First-principles data

- InSr2O3F in #129, lattice fixed to that of Ba2InO3F: HISS (remark: without LO-TO splitting) highest phonon wavenumber at q = 0 (without LO–TO splitting) 595 1/cm
- CdLiCsO2 in #12: rVV10 (remark: doubtful: it includes the strain energy of another functional's geometry) heat of formation -1.5 eV per atom
- Ta3Ru4Cu in Pmmm, +1.5% uniaxial strain along [001]: r2SCAN lattice parameter a 3.206 angstrom, b-axis length 4.301 angstrom, cell parameter along the c axis 8.761 angstrom, mass per unit volume 13.89 g/cm^3, nearest-neighbor distance averaged over all atoms 2.630 angstrom, shortest Cu–X distance (X in the first shell) 2.682 angstrom
- Al3NiCoRu in #99: HSE06 (remark: without LO-TO splitting) highest phonon wavenumber at q = 0 (without LO–TO splitting) 416 1/cm
- NaTbO2 in I41/amd, +1% biaxial strain in the (001) plane: LDA (VWN) highest spin moment of any atom 5.885 Bohr magnetons
- PtTiSi in #216: RPA@r2SCAN heat of formation -0.9 eV per atom
- AsSeCl in #156: HSE06+D3 frequency of the lowest Γ-point optical mode (negative values denote imaginary frequencies) 89.00 1/cm
- Rb2Na2ZrS3Se in P1: PBEsol V/N 35 Å3/atom
- AuSrSi in #194: HISS bulk modulus B 68 GPa
- Ag3Mo in #47: PBEsol V/N 16 Å3/atom
- Ga2CdHf in #123: PET-OMat-S (machine-learned potential) Voigt–Reuss–Hill shear modulus 39.95 GPa, E_Hill 104.6 GPa, elastic stiffness c11 135.6 GPa, elastic stiffness c12 74.88 GPa, elastic stiffness c13 60.85 GPa, elastic stiffness c33 160.0 GPa
- Zn2AgZr3 in #123: PBEsol elastic stiffness c33 131.6 GPa, elastic stiffness c44 58.62 GPa, Poisson's ratio from the Hill-averaged bulk and shear moduli 0.384, vL (polycrystal) 4.516 km s⁻¹, polycrystalline shear wave velocity 1.963 km s⁻¹, Debye temperature ΘD from the average sound velocity 250.1 K